Hf2WRu3Si3 (Amm2) / OFR2 / electronic density of states near the Fermi level (within about 0.2 eV): 0.570 states/eV per atom
AgTa2 (Fmmm), constrained to the Ta2Zn lattice / SG4 / electronic density of states near the Fermi level (within about 0.2 eV): 0.678 states/eV per atom / average band velocity magnitude at EF: 4.688 10⁵ m/s
ordered BaS0.25Se0.75 (Cmmm) / HSE06 hybrid DFT / calculated Eg: 2.90 eV
C2H7N3O2 (P-1), +2.4% biaxial strain in the (010) plane, other dimensions held / B3LYP / calculated lowest direct bandgap: 5.633 eV
HgAsSb (P3m1), +2% isotropic strain within the (0001) plane / HSE06 hybrid DFT / avg. in-plane stress (+ = tension): 0.256 GPa
HfBe2 (P6/mmm), +1.5% strain applied along the [11-20] axis / DFT-LDA / electronic density of states near the Fermi level (within about 0.2 eV): 0.565 states/eV per atom / average band velocity magnitude at EF: 4.668 10⁵ m/s
Fe5B2Si (I4/mcm), +1.6% strain applied along the [100] axis / PBEsol+DMFT / largest local d moment surviving at long times in the paramagnet: 1.197 Bohr magnetons / maximum equal-time d-shell moment: 2.051 Bohr magnetons / effective mass enhancement: 2.619
AuRb2Br7 (I4/mmm) / r2SCAN meta-GGA / calculated Eg: 1.40 eV